With HSE06 on r²SCAN geometries, we obtain for an O atom (bonded to 4 In at 2.10 to 2.23 Å) in amorphous In-Ga oxide (In:Ga = 3:1) (defect-free, quenched sample 8) (remark: such values missed their lab check; a learned potential made the glass) a quadrupole coupling C_Q of ¹⁷O of -2.71 MHz.

Calculations on Os diffusion by exchange with a vacancy in Ni3Si in Pm-3m, #221 (on Ni's site, paired with a vacancy of Ni) with r²SCAN yield a Bader charge of Os (at the transition state) of -0.92 e, a magnetic moment of Os (at the transition state) of 0 μB, a relaxation volume (at the transition state) of 2.5 Å³, a shortest Os-Si distance (at the transition state) of 2.30 Å and a shortest Os-Ni distance (at the transition state) of 2.45 Å.

With HISS, we obtain for Nb_Cd in CdTe (net spin 1 μB at charge +2 and 2 μB at charge +1) (remark: such barriers missed their lab check, and real ones can be far lower) a classical capture barrier from the configuration-coordinate curves (electron capture at charge +2) of 1.83 eV, a Marcus capture barrier (electron capture at charge +2) of 1.87 eV, a classical capture barrier from the configuration-coordinate curves (hole capture at charge +1) of 0.08 eV and a Marcus capture barrier (hole capture at charge +1) of 0.08 eV.

Calculations on gaseous Cr(C6H6)(CO)2⁺ (quartet, cation of: (benzene)dicarbonylchromium) with r²SCAN-D4//ωB97X-D3(BJ) yield an electronic energy of the sextet relative to the quartet of 0.62 eV.

With r²SCAN+rVV10, we obtain for the band of the antisymmetric stretch of H bonded to Ru and Si (mixed with the symmetric stretch of H bonded to Ru and Si; 2 modes per cell) at the reacting site before the step SiH2Cl* → SiH2* + Cl* (earlier: SiH2Cl2 dissociates at its bond to Cl) on Ru(0001) with no preadsorbed species (1.0 nm² cell) (remark: two H had left the Si atom beforehand, which the equation doesn't show) a share of the named motion in the band of 63 %.

Calculations on a Ga atom (with a share of the trapped electrons; neighbours O at 1.87, 1.90 and 1.98 Å; nearest metal In at 2.66 Å; 1.6 Å from the defect) at an O vacancy (charge 0; the missing O was bonded to 1 In and 2 Ga; nearest metals Ga at 1.6 Å, In at 1.9 Å, Ga at 2.4 Å, Zn at 2.8 Å and In at 3.6 Å) in amorphous indium gallium zinc oxide with an atomic ratio of In:Ga:Zn = 1:2:1 with r²SCAN ΔSCF (remark: not checked against measurements; a learned potential made the glass) yield a core-level Ga 2p binding-energy shift (relative to its element's mean in the defect-free film) of -0.41 eV.

Calculations on a B_Al-Mg_Al pair in AlN (charge 0, spin 1/2, about Cs symmetry, nucleus: Mg with 4 N at 2.02 to 2.12 Å, part of the defect, 3.08 Å from the atom with the most spin) with PBEsol on HSE06 geometries (remark: the isotropic part lacks core polarization) yield an isotropic ²⁵Mg hyperfine coupling a of -0.08 MHz and an axial ²⁵Mg hyperfine coupling b (A∥ = a + 2b) of -0.09 MHz.

With rev-vdW-DF2//r²SCAN+rVV10, we obtain for the ligand transfer F* + Zn(CH3)2 → CH3* + ZnF(CH3), which hands CH3 to a top Al atom (originally bonded to 2 O and 2 F) on fluorinated α-Al2O3(0001) with 10.2×10¹⁴ F/cm² (1.37 nm² cell) (remark: r2SCAN+rVV10 missed its lab check on barriers; a more strongly bound state lies off this path; the starting site has a lower form) an overall barrier (largest rise from any state to a later one, desorption included) of 0.92 eV.

Calculations on the silylation reaction SiHCl3 + Rh(acac)(cod) → Hacac + Rh(SiCl3)(cod) in the gas phase (Hacac: acetylacetone (enol), acac: acetylacetonate, cod: 1,5-cyclooctadiene) with ωB97M-V//ωB97X-D3(BJ) yield a Eckart tunneling factor at the highest transition state (100 °C) of 1, a Eckart tunneling factor at the highest transition state (200 °C) of 1, a Eckart tunneling factor at the highest transition state (300 °C) of 1 and a Eckart tunneling factor at the highest transition state (400 °C) of 1.

Calculations on the band of the antisymmetric deformation of CH3 bonded to Si (mixed with the umbrella of CH3 bonded to N; 5 modes per cell) at the reacting site after the step SiMe3(NMe2) → SiMe3* + NMe2* on pristine (0001) face of beta-Si3N4 (1.5 nm² cell) with GGA-PBEsol (remark: not checked against measurements; the product may have lower forms; rough, from few k-points) yield an infrared intensity (per cell, summed over both in-plane directions) of 43 km/mol.

Calculations on In_Zr in monoclinic ZrO2 (charge 0, spin 1/2, about C1 symmetry, nucleus: O with 3 Zr at 2.10 to 2.17 Å and 1 O at 2.33 Å, 2.33 Å from the atom with the most spin) with r²SCAN on HSE06 geometries (remark: a lower, rearranged state exists) yield a quadrupole coupling eQVzz/h of ¹⁷O of -4.63 MHz and a net spin on the atom (in its Voronoi cell) of 0.297 electrons.

Calculations on the band of the O-H stretch of hydrogen-bonded OH bonded to Si (2 modes per cell) at the reacting site before the step B-O-H* + HfCl4 → B-O-HfCl3* + HCl (earlier: BCl3 binds at O-H and loses Cl as HCl, then H2O replaces the grafted group's Cl with OH, releasing HCl (twice)) on hydroxylated (101) face of α-cristobalite SiO2 with 4.9 OH nm⁻² present as single silanols (1.6 nm² cell) with GGA-PBEsol (remark: not checked against measurements) yield an infrared intensity (per cell, field normal to the surface) of 200 km/mol.

With DD-PBE0 on HSE06 geometries, we obtain for Fe on Ga's site next to Sn on Ga's site in β-Ga2O3 in C2/m (charge +1, spin 5/2, on the Ga site with 6 O at a mean 2.00 Å and the Ga site with 6 O at a mean 2.00 Å, about C1 symmetry) a net spin on all the Fe atoms of 4.32 electrons, a net spin on all the Ga atoms of 0.03 electrons, a net spin on all the O atoms of 0.65 electrons and a net spin on all the Sn atoms of 0.00 electrons.

With DD-r²SCAN, we obtain for Os_In in cubic In2O3 (on the In site with 6 O neighbours at a mean 2.18 Å, net spin 3 μB at charge +2 and 2 μB at charge +1) (remark: from an extrapolated curve; such barriers missed their lab check, and real ones can be far lower) a classical capture barrier from the configuration-coordinate curves (electron capture at charge +2) of 0.01 eV.

With r²SCAN with HSE06 band edges, we obtain for S on O's site in Dy2O3 in Ia-3 (in the growth that favours it most, with chemical potentials relative to the elements of -0.59 eV for S and -2.25 eV for O) (remark: an unsure finite-size correction; the guest's 4f shell is frozen; not checked against measurements) a formation energy with Fermi level at valence band top (charge +3) of -1.57 eV.

Calculations on a shorted capacitor of polar (Pca21) Hf0.5Zr0.5O2 (001) between Mo(110) electrodes (8 cation planes thick, ordered alloy, bcc Mo strained to fit the film, abrupt single-domain model, polarization counted from cubic fluorite, with Ta in place of the metal of the electrode's first plane at its top interface, polarized away from the top interface) with r²SCAN+rVV10 (remark: not checked against measurements) yield an out-of-plane polarization in the film's middle as a share of the bulk's of 102 %.